Relaxed structures from a DFT study of these cases:
- an N vacancy with added 2 H near the interface of Si3N4 on Si(001)
- an N vacancy near the interface of Si3N4 on Si(001)

They can include metastable forms and reference structures, such as a clean host or a free molecule. Learned potentials proposed many of the starting structures, and made any amorphous part.

A periodic cell (H20N71Si163, charge +3), relaxed in r2SCAN:
254
Lattice="11.5491 0 0 0 11.5491 0 0.5542 0.4135 28.1478" pbc="T T T"
N 6.797 3.557 0.019
N 11.358 5.035 0.075
Si 6.585 8.98 0.079
N 6.558 10.673 0.093
H 0.12 5.959 0.355
N 4.145 0.249 0.538
N 4.028 3.919 0.512
Si 9.704 0.458 0.748
Si 9.915 4.519 1.018
Si 9.732 8.46 0.968
Si 2.461 3.465 1.185
Si 2.539 11.519 1.23
Si 5.635 3.808 1.272
Si 2.809 7.737 1.31
Si 5.636 11.446 1.399
Si 5.206 7.844 1.539
Si 9.963 2.337 2.225
Si 2.116 5.686 2.351
Si 9.749 6.384 2.373
Si 5.882 5.83 2.526
Si 9.629 10.213 2.455
Si 5.989 1.92 2.6
Si 2.161 9.642 2.568
Si 2.248 1.789 2.711
Si 5.712 9.7 2.911
Si 8.033 2.158 3.736
Si 0.17 6.059 3.699
Si 0.19 2.14 3.8
Si 7.866 6.059 3.785
Si 0.095 9.9 3.755
Si 3.958 5.783 3.893
Si 7.823 9.862 3.934
Si 4.131 1.933 4.06
Si 3.838 9.743 4.211
Si 0.174 4.111 5.106
Si 7.926 4.082 5.118
Si 0.153 7.939 5.129
Si 0.158 0.222 5.203
Si 7.891 0.269 5.229
Si 7.848 7.904 5.236
Si 4.038 3.933 5.3
Si 3.942 7.714 5.316
Si 3.997 0.124 5.494
Si 9.823 4.065 6.516
Si 9.802 7.871 6.548
Si 9.803 0.181 6.605
Si 2.054 4.037 6.559
Si 6.014 4.036 6.557
Si 5.925 7.849 6.594
Si 2.009 7.856 6.603
Si 2.007 0.204 6.69
Si 6.007 0.19 6.682
Si 9.807 2.157 7.912
Si 2.046 5.941 7.95
Si 9.807 5.959 7.927
Si 2.033 2.159 7.981
Si 5.973 2.152 7.975
Si 5.964 5.94 7.951
Si 2.058 9.771 7.973
Si 5.964 9.762 7.972
Si 9.8 9.773 7.952
Si 4.004 2.162 9.287
Si 7.906 2.158 9.31
Si 11.681 2.157 9.342
Si 11.704 5.94 9.328
Si 4.003 5.965 9.274
Si 7.884 5.958 9.303
Si 7.878 9.746 9.335
Si 4.011 9.78 9.301
Si 11.709 9.751 9.35
Si 4.01 0.193 10.587
Si 7.888 0.191 10.594
Si 11.709 0.183 10.617
Si 3.996 4.079 10.669
Si 7.88 4.076 10.704
Si 11.709 4.068 10.731
Si 7.871 7.827 10.732
Si 11.72 7.822 10.739
Si 4.01 7.852 10.691
Si 2.095 0.213 11.946
Si 5.946 0.228 11.909
Si 5.915 4.094 12.027
Si 9.795 11.68 11.959
Si 2.105 4.088 12.08
Si 9.794 4.08 12.083
Si 2.112 7.837 12.109
Si 5.916 7.837 12.087
Si 9.793 7.793 12.103
Si 2.131 2.114 13.338
Si 5.883 2.134 13.293
Si 9.8 2.067 13.258
Si 9.802 9.77 13.349
Si 2.07 9.863 13.313
Si 5.983 9.876 13.264
Si 5.884 5.921 13.543
Si 2.13 5.935 13.585
Si 9.801 5.926 13.585
Si 7.848 2.014 14.519
Si 4.046 10.021 14.545
Si 11.717 2.04 14.59
Si 7.87 9.742 14.667
Si 11.716 9.798 14.71
Si 4.021 2.197 14.757
Si 7.81 5.855 14.909
Si 11.759 5.941 14.98
Si 4.022 5.94 15.082
Si 4.128 8.222 15.95
Si 7.86 11.716 15.923
Si 11.655 11.745 16.022
Si 4.021 0.285 16.087
Si 7.856 3.744 16.059
Si 11.682 3.811 16.097
Si 7.787 7.871 16.14
Si 11.855 7.995 16.237
Si 3.971 3.82 16.521
H 9.624 9.804 17.171
Si 9.694 0.675 17.29
Si 9.763 3.139 17.281
Si 9.761 8.31 17.297
Si 2.022 0.271 17.377
Si 5.917 8.519 17.436
Si 2.378 8.701 17.377
Si 6.02 11.668 17.353
Si 6.138 3.211 17.59
Si 1.795 3.352 17.705
N 6.068 10.116 18.181
N 2.165 10.285 18.253
N 6.23 1.524 18.455
N 1.69 1.679 18.5
N 2.786 7.464 18.563
N 5.671 7.351 18.714
H 6.411 6.661 18.788
N 9.738 3.964 18.903
N 6.587 4.305 18.944
N 1.298 4.565 18.938
H 11.582 7.275 18.939
H 6.847 10.082 18.851
N 3.971 5.095 19.438
Si 4.197 6.836 19.374
Si 9.982 11.141 19.393
Si 1.367 7.425 19.55
N 11.203 9.894 19.461
Si 9.89 8.695 19.604
Si 8.163 4.063 19.677
Si 11.293 4.253 19.728
Si 1.319 10.202 19.776
Si 0.828 1.395 20.043
H 4.083 2.255 19.967
Si 5.303 4.28 20.134
N 8.812 10.061 20.131
Si 6.375 1.592 20.179
Si 2.412 4.973 20.247
N 10.739 0.826 20.264
H 10.124 1.619 20.398
N 4.84 2.571 20.587
N 0.461 2.936 20.637
N 1.72 8.81 20.568
N 7.625 2.65 20.677
N 1.734 6.413 20.831
H 4.067 10.036 20.816
N 1.738 11.617 20.82
N 9.335 7.733 20.983
H 6.224 8.597 21.02
N 8.341 5.035 21.114
N 4.221 7.154 21.17
N 10.918 5.057 21.257
N 5.927 0.496 21.467
Si 2.661 7.776 21.512
H 6.563 5.481 21.639
Si 8.426 9.186 21.584
N 5.719 4.91 21.68
Si 9.581 6.135 21.686
N 6.7 9.154 21.73
N 3.034 4.465 21.818
N 4.047 10.171 21.83
Si 11.143 3.462 21.984
Si 8.228 3.575 22.012
Si 4.633 1.515 22.119
Si 4.322 5.729 22.217
Si 2.807 11.354 22.201
Si 5.735 10.459 22.256
N 9.7 2.738 22.357
H 11.622 8.614 22.429
H 11.054 11.559 22.761
N 11.332 7.849 23.032
Si 2.037 4.162 23.141
N 2.448 8.054 23.103
N 0.699 3.149 23.214
N 9.025 9.499 23.226
N 9.299 6.352 23.435
H 6.046 2.891 23.545
N 5.4 2.099 23.744
N 7.917 3.753 23.737
N 8.205 0.893 23.818
Si 9.853 8.028 23.84
N 2.184 10.82 23.79
N 10.926 11.535 23.774
Si 9.072 2.368 23.897
N 4.338 5.977 23.942
Si 1.158 7.309 23.868
N 1.545 5.658 24.01
N 5.988 10.801 23.971
H 4.48 7.881 24.241
Si 9.27 11.037 24.157
Si 2.689 9.179 24.338
Si 6.604 0.787 24.447
N 2.998 3.658 24.443
Si 8.416 5.28 24.521
N 4.322 8.767 24.714
Si 0.841 11.506 24.735
Si 11.931 2.692 24.806
Si 2.974 5.357 24.922
N 7.106 6.271 24.948
N 10.248 2.481 25.071
Si 4.327 2.843 25.103
Si 5.567 5.632 25.079
H 11.944 4.926 25.197
N 1.417 8.296 25.299
Si 5.566 9.723 25.308
N 1.272 1.481 25.504
N 10.113 8.369 25.551
N 5.185 4.132 25.811
N 8.829 10.833 25.827
N 11.927 4.131 25.865
N 6.562 1.004 26.145
N 9.106 4.789 26.058
N 11.98 10.639 26.092
N 3.884 1.678 26.242
Si 11.695 8.967 26.249
Si 10.254 3.607 26.335
N 7.002 8.84 26.255
Si 8.837 9.221 26.351
Si 6.825 7.089 26.489
N 4.74 10.564 26.505
N 2.821 5.457 26.614
N 5.254 6.502 26.614
Si 2.28 1.692 26.936
Si 8.015 0.399 27.009
Si 5.023 0.617 26.984
H 4.08 10.009 27.036
Si 1.432 4.597 27.221
Si 4.471 5.089 27.161
H 10.563 3.156 27.681
Si 8.576 5.064 27.731
N 7.872 6.6 27.704
N 9.052 1.39 27.81
Si 11.998 11.041 27.785
N 2.06 3.173 27.89
H 2.991 8.337 28.023
N 11.61 9.226 27.999
N 2.027 11.871 27.974
H 7.668 2.998 28.093
H 8.439 7.32 28.135
N 8.856 9.034 28.056

A periodic cell (H20N71Si163, charge +3), relaxed in r2SCAN:
254
Lattice="11.5491 0 0 0 11.5491 0 0.5542 0.4135 28.1478" pbc="T T T"
N 11.357 5.021 0.084
Si 6.583 8.966 0.091
N 6.543 10.654 0.1
H 0.108 5.956 0.335
N 4.038 3.914 0.508
N 4.145 0.229 0.552
Si 9.705 0.448 0.775
Si 9.908 4.527 1.018
Si 9.732 8.452 0.985
Si 2.463 3.461 1.178
Si 2.539 11.518 1.239
Si 5.649 3.795 1.252
Si 2.811 7.732 1.319
Si 5.634 11.429 1.407
Si 5.207 7.832 1.552
Si 9.963 2.341 2.226
Si 2.119 5.675 2.349
Si 9.759 6.38 2.386
Si 5.886 5.813 2.524
Si 9.635 10.204 2.473
Si 5.994 1.911 2.592
Si 2.16 9.638 2.574
Si 2.252 1.793 2.714
Si 5.714 9.688 2.922
Si 8.035 2.153 3.734
Si 0.178 6.056 3.704
Si 0.191 2.14 3.799
Si 7.868 6.053 3.786
Si 0.098 9.89 3.766
Si 3.96 5.774 3.89
Si 7.824 9.853 3.943
Si 4.137 1.931 4.057
Si 3.837 9.738 4.215
Si 0.175 4.109 5.109
Si 7.925 4.077 5.117
Si 0.158 7.931 5.138
Si 0.159 0.221 5.201
Si 7.89 0.266 5.229
Si 7.846 7.896 5.241
Si 4.038 3.929 5.3
Si 3.941 7.705 5.315
Si 3.998 0.122 5.492
Si 9.821 4.062 6.514
Si 9.802 7.866 6.548
Si 9.803 0.179 6.602
Si 2.054 4.034 6.56
Si 6.013 4.034 6.555
Si 5.922 7.845 6.595
Si 2.012 7.851 6.608
Si 2.007 0.203 6.688
Si 6.006 0.188 6.681
Si 9.804 2.154 7.908
Si 5.96 5.936 7.95
Si 9.804 5.955 7.926
Si 9.797 9.771 7.949
Si 2.031 2.157 7.98
Si 5.969 2.15 7.972
Si 2.045 5.937 7.953
Si 2.057 9.769 7.971
Si 5.96 9.76 7.97
Si 4.001 2.16 9.284
Si 7.902 2.155 9.304
Si 11.677 2.155 9.338
Si 11.7 5.938 9.326
Si 4.001 5.963 9.276
Si 7.879 5.956 9.299
Si 7.874 9.745 9.331
Si 11.705 9.75 9.346
Si 4.008 9.78 9.299
Si 4.005 0.193 10.585
Si 7.882 0.191 10.589
Si 11.703 0.182 10.613
Si 3.992 4.074 10.668
Si 7.875 4.074 10.696
Si 11.702 4.066 10.727
Si 7.863 7.826 10.726
Si 11.712 7.821 10.735
Si 4.006 7.853 10.689
Si 2.088 0.215 11.941
Si 5.942 0.23 11.905
Si 5.913 4.09 12.022
Si 9.787 11.681 11.954
Si 2.098 4.086 12.074
Si 9.785 4.078 12.077
Si 2.105 7.838 12.103
Si 5.912 7.839 12.086
Si 9.782 7.793 12.096
Si 2.123 2.114 13.334
Si 5.881 2.133 13.292
Si 9.787 2.067 13.254
Si 9.786 9.769 13.34
Si 2.062 9.864 13.306
Si 5.979 9.881 13.263
Si 5.88 5.917 13.533
Si 2.123 5.934 13.575
Si 9.787 5.926 13.576
Si 7.841 2.013 14.526
Si 4.038 10.022 14.537
Si 11.704 2.047 14.581
Si 4.014 2.203 14.749
Si 7.862 9.752 14.672
Si 11.701 9.795 14.694
Si 7.798 5.853 14.905
Si 11.747 5.943 14.961
Si 4.018 5.933 15.067
Si 4.137 8.211 15.928
Si 7.853 11.722 15.945
Si 11.617 11.744 15.999
Si 4.018 0.292 16.074
Si 7.838 3.745 16.061
Si 11.662 3.821 16.084
Si 7.774 7.872 16.131
Si 11.839 7.991 16.219
Si 3.968 3.823 16.517
H 9.611 9.81 17.166
Si 1.994 0.266 17.314
Si 9.69 0.705 17.312
Si 9.749 3.165 17.285
Si 9.746 8.315 17.28
Si 2.376 8.666 17.336
Si 5.909 8.52 17.433
Si 6.002 11.675 17.368
Si 6.125 3.211 17.604
Si 1.779 3.381 17.681
N 6.039 10.116 18.187
N 2.173 10.276 18.202
N 6.201 1.527 18.474
N 1.648 1.675 18.465
N 2.777 7.465 18.559
N 5.668 7.35 18.71
H 6.391 6.639 18.756
N 9.725 3.993 18.9
N 6.58 4.311 18.945
N 1.284 4.571 18.938
H 11.576 7.277 18.92
H 6.808 10.082 18.868
N 3.966 5.097 19.431
Si 4.193 6.839 19.371
N 11.192 9.885 19.4
Si 9.98 11.149 19.411
Si 1.357 7.416 19.54
Si 9.862 8.69 19.586
Si 8.154 4.068 19.691
Si 11.269 4.278 19.732
Si 1.294 10.137 19.676
Si 0.765 1.441 19.978
H 4.077 2.279 20.049
H 2.742 0.3 20.119
Si 5.305 4.289 20.145
N 8.821 10.068 20.134
Si 6.365 1.599 20.204
Si 2.407 4.984 20.233
N 10.789 0.732 20.387
N 4.851 2.588 20.643
N 0.423 2.944 20.623
N 1.706 8.819 20.567
N 7.615 2.661 20.68
N 1.901 11.655 20.681
H 10.184 1.457 20.775
N 1.715 6.416 20.828
H 4.067 9.965 20.892
N 9.343 7.741 20.973
H 6.252 8.628 20.972
N 8.336 5.04 21.119
N 4.198 7.171 21.16
N 10.91 5.068 21.267
N 5.939 0.488 21.48
Si 2.638 7.769 21.515
H 6.572 5.532 21.617
Si 8.44 9.19 21.596
N 5.726 4.964 21.659
Si 9.567 6.144 21.691
N 6.717 9.145 21.718
N 3.033 4.486 21.803
N 4.079 10.158 21.894
Si 11.124 3.469 21.997
Si 8.206 3.582 22.035
Si 4.725 1.543 22.235
Si 4.329 5.75 22.213
N 9.688 2.713 22.338
Si 5.782 10.454 22.29
Si 2.924 11.379 22.341
H 11.629 8.637 22.451
H 11.039 11.558 22.787
N 11.334 7.868 23.044
Si 2.083 4.063 23.108
N 2.453 8.023 23.118
N 0.703 3.129 23.204
N 9.03 9.517 23.226
N 9.292 6.392 23.425
N 7.968 3.798 23.746
N 8.203 0.916 23.841
N 5.332 1.971 23.796
Si 9.846 8.05 23.85
N 2.174 10.802 23.811
N 10.921 11.526 23.799
Si 9.07 2.392 23.916
N 4.319 5.977 23.931
Si 1.145 7.343 23.894
N 6.063 10.772 23.986
N 1.519 5.635 24.051
H 4.501 7.882 24.248
Si 9.25 11.062 24.179
Si 6.57 0.839 24.44
N 3.022 3.613 24.416
Si 2.707 9.159 24.362
Si 8.421 5.315 24.52
H 0.815 5.184 24.719
N 4.339 8.768 24.72
Si 11.942 2.722 24.845
Si 0.828 11.519 24.767
Si 3.038 5.279 24.942
N 7.095 6.3 24.931
N 10.252 2.515 25.073
Si 4.389 2.783 25.057
Si 5.571 5.632 25.067
N 1.419 8.3 25.319
Si 5.589 9.733 25.317
N 1.292 1.479 25.497
N 10.115 8.378 25.558
N 5.152 4.144 25.781
N 8.826 10.831 25.843
N 11.959 4.112 25.867
N 9.129 4.874 26.043
N 11.981 10.639 26.115
N 6.561 1.006 26.16
N 3.893 1.711 26.285
Si 10.314 3.719 26.279
N 7 8.84 26.275
Si 11.689 8.973 26.273
Si 8.836 9.223 26.368
Si 6.813 7.089 26.492
N 4.728 10.578 26.488
N 2.816 5.431 26.611
N 5.244 6.496 26.603
Si 2.289 1.707 26.949
Si 5.021 0.626 26.993
H 4.079 10.016 27.026
Si 8.002 11.944 27.022
Si 1.399 4.574 27.194
Si 4.468 5.077 27.156
H 10.366 3.224 27.647
Si 8.583 5.072 27.722
N 7.84 6.595 27.719
Si 12.003 11.045 27.809
N 9.042 1.347 27.858
N 2.062 3.179 27.915
H 2.999 8.336 28.031
N 11.612 9.221 28.018
N 2.028 11.876 27.985
H 7.694 2.989 28.078
N 7.363 3.958 28.141
H 8.421 7.313 28.136
N 8.858 9.022 28.071

A periodic cell (H20N71Si163, charge +3), relaxed in r2SCAN:
254
Lattice="11.5491 0 0 0 11.5491 0 0.5542 0.4135 28.1478" pbc="T T T"
N 6.791 3.554 0.014
N 11.353 5.049 0.078
Si 6.592 8.967 0.089
N 6.548 10.658 0.086
H 0.115 5.967 0.373
N 4.137 0.221 0.522
N 4.024 3.905 0.509
Si 9.678 0.453 0.758
Si 9.912 4.513 1.017
Si 9.731 8.447 0.989
Si 2.458 3.47 1.19
Si 2.537 11.515 1.229
Si 5.628 3.799 1.267
Si 2.809 7.735 1.31
Si 5.627 11.432 1.388
Si 5.205 7.836 1.543
Si 9.957 2.333 2.226
Si 2.113 5.686 2.351
Si 9.743 6.371 2.381
Si 5.876 5.819 2.526
Si 9.617 10.208 2.464
Si 5.982 1.909 2.591
Si 2.153 9.639 2.566
Si 2.246 1.786 2.708
Si 5.704 9.695 2.91
Si 8.024 2.152 3.732
Si 0.166 6.052 3.7
Si 0.186 2.132 3.797
Si 7.856 6.051 3.788
Si 0.088 9.897 3.757
Si 3.953 5.778 3.893
Si 7.811 9.855 3.939
Si 4.128 1.928 4.057
Si 3.829 9.74 4.209
Si 0.169 4.104 5.104
Si 7.917 4.075 5.117
Si 0.146 7.933 5.129
Si 0.153 0.217 5.203
Si 7.884 0.265 5.228
Si 7.838 7.897 5.237
Si 4.031 3.927 5.298
Si 3.933 7.71 5.314
Si 3.99 0.12 5.492
Si 9.816 4.059 6.511
Si 9.794 7.867 6.545
Si 9.796 0.177 6.601
Si 2.048 4.031 6.558
Si 6.005 4.031 6.554
Si 5.915 7.845 6.592
Si 2.002 7.852 6.602
Si 2.001 0.2 6.689
Si 5.999 0.186 6.679
Si 9.8 2.152 7.908
Si 2.039 5.936 7.948
Si 5.954 5.935 7.946
Si 9.799 5.954 7.922
Si 9.792 9.769 7.948
Si 5.964 2.148 7.971
Si 2.026 2.155 7.98
Si 2.05 9.767 7.971
Si 5.956 9.759 7.968
Si 3.996 2.157 9.284
Si 7.898 2.153 9.303
Si 11.672 2.153 9.338
Si 11.695 5.936 9.323
Si 3.995 5.961 9.273
Si 7.874 5.954 9.295
Si 7.869 9.743 9.33
Si 11.7 9.748 9.346
Si 4.003 9.777 9.297
Si 4.003 0.189 10.584
Si 7.88 0.189 10.589
Si 11.699 0.18 10.614
Si 3.989 4.073 10.666
Si 7.871 4.072 10.693
Si 11.699 4.064 10.726
Si 7.857 7.822 10.722
Si 11.709 7.818 10.733
Si 4.003 7.851 10.687
Si 2.087 0.211 11.941
Si 5.939 0.227 11.906
Si 5.911 4.088 12.02
Si 9.784 11.68 11.955
Si 2.096 4.084 12.073
Si 9.78 4.076 12.075
Si 2.103 7.834 12.101
Si 5.909 7.836 12.085
Si 9.778 7.788 12.09
Si 2.123 2.111 13.332
Si 5.879 2.131 13.292
Si 9.782 2.068 13.255
Si 9.782 9.762 13.334
Si 2.062 9.86 13.306
Si 5.977 9.878 13.263
Si 5.878 5.914 13.533
Si 2.125 5.933 13.573
Si 9.783 5.924 13.573
Si 7.838 2.013 14.531
Si 4.038 10.02 14.54
Si 11.704 2.047 14.576
Si 4.013 2.205 14.749
Si 7.863 9.749 14.672
Si 11.697 9.787 14.688
Si 7.798 5.848 14.905
Si 11.747 5.939 14.954
Si 4.019 5.922 15.07
Si 4.149 8.203 15.925
Si 7.85 11.718 15.946
Si 11.605 11.737 15.985
Si 4.02 0.293 16.072
Si 7.827 3.745 16.067
Si 11.67 3.822 16.079
Si 7.776 7.868 16.131
Si 11.843 7.984 16.215
Si 3.977 3.818 16.525
H 9.614 9.802 17.167
Si 1.983 0.266 17.29
Si 9.688 0.711 17.31
Si 9.753 3.178 17.274
Si 9.751 8.307 17.279
Si 2.387 8.654 17.328
Si 5.914 8.517 17.442
Si 6.003 11.682 17.376
Si 6.124 3.207 17.624
Si 1.787 3.382 17.681
N 6.036 10.116 18.188
N 2.173 10.272 18.175
N 1.606 1.667 18.431
N 6.223 1.534 18.455
N 2.791 7.457 18.554
H 6.381 6.608 18.732
N 5.681 7.346 18.719
N 9.735 4.021 18.876
N 1.299 4.576 18.938
H 11.583 7.273 18.916
H 6.79 10.085 18.884
N 6.568 4.296 18.965
N 3.98 5.098 19.447
Si 4.207 6.826 19.381
N 11.196 9.887 19.392
Si 9.979 11.148 19.41
Si 1.369 7.404 19.528
Si 9.873 8.684 19.587
Si 1.302 10.133 19.647
Si 8.157 4.06 19.676
Si 11.275 4.291 19.712
Si 0.755 1.449 19.951
H 2.738 0.365 20.062
N 8.83 10.057 20.137
Si 6.344 1.648 20.2
Si 5.281 4.222 20.193
Si 2.431 4.976 20.242
N 10.792 0.722 20.397
N 1.713 8.821 20.544
N 7.704 2.626 20.638
N 0.413 2.946 20.602
N 1.919 11.669 20.645
N 4.935 2.598 20.701
H 10.179 1.457 20.755
N 1.724 6.417 20.829
H 4.062 9.882 20.893
N 9.35 7.733 20.98
H 6.241 8.607 20.988
N 8.352 5.032 21.11
N 4.201 7.192 21.174
N 10.923 5.075 21.257
N 6.002 0.493 21.488
Si 2.637 7.778 21.507
H 6.555 5.622 21.562
Si 8.434 9.175 21.587
N 5.751 5.008 21.663
Si 9.57 6.131 21.686
N 6.715 9.138 21.72
N 3.05 4.495 21.817
N 4.09 10.186 21.865
Si 11.13 3.479 21.973
Si 8.216 3.566 22.004
Si 4.795 1.639 22.14
Si 4.341 5.756 22.218
Si 3.013 11.486 22.205
N 9.71 2.713 22.346
Si 5.8 10.48 22.256
H 11.61 8.632 22.439
H 11.034 11.616 22.767
Si 2.056 4.178 23.13
N 11.333 7.875 23.054
N 2.41 8.135 23.093
N 0.711 3.167 23.185
N 9.019 9.496 23.231
N 9.305 6.364 23.438
N 7.969 3.773 23.733
N 8.206 0.907 23.841
N 5.307 1.968 23.785
N 10.927 11.486 23.775
Si 9.071 2.383 23.897
N 4.34 5.987 23.946
Si 1.155 7.321 23.872
Si 9.847 8.029 23.85
N 1.567 5.681 24.005
N 6.057 10.771 23.975
N 2.336 10.928 23.955
H 4.55 7.86 24.213
Si 9.224 11.036 24.163
Si 6.55 0.848 24.411
N 2.993 3.649 24.437
Si 2.75 9.095 24.418
Si 8.425 5.276 24.516
H 3.003 11.474 24.535
N 4.38 8.724 24.727
Si 11.951 2.743 24.789
Si 0.741 11.559 24.816
Si 2.993 5.338 24.926
N 7.115 6.267 24.95
Si 4.368 2.804 25.028
N 10.274 2.489 25.053
Si 5.58 5.607 25.07
H 11.928 4.965 25.213
N 1.433 8.296 25.328
Si 5.617 9.722 25.3
N 1.25 1.506 25.52
N 10.123 8.365 25.566
N 5.167 4.119 25.796
N 8.826 10.821 25.835
N 11.93 4.16 25.863
N 6.549 1.001 26.14
N 9.113 4.784 26.062
N 11.953 10.638 26.131
N 3.861 1.687 26.239
Si 10.258 3.599 26.332
N 7.009 8.83 26.274
Si 11.691 8.958 26.278
Si 8.841 9.215 26.366
N 4.701 10.572 26.441
Si 6.828 7.071 26.492
N 2.824 5.457 26.617
N 5.264 6.478 26.617
Si 7.991 0.397 26.995
Si 5.01 0.622 26.962
Si 2.282 1.717 26.957
H 4.139 9.985 27.049
Si 4.476 5.063 27.148
Si 1.433 4.616 27.224
H 10.584 3.141 27.673
Si 8.577 5.055 27.729
N 7.878 6.593 27.709
N 9.041 1.377 27.802
Si 11.989 11.041 27.83
N 2.042 3.189 27.905
H 2.995 8.337 28.021
N 11.619 9.215 28.026
N 2.013 11.883 27.98
H 7.651 2.993 28.075
H 8.45 7.311 28.136
N 8.864 9.026 28.07
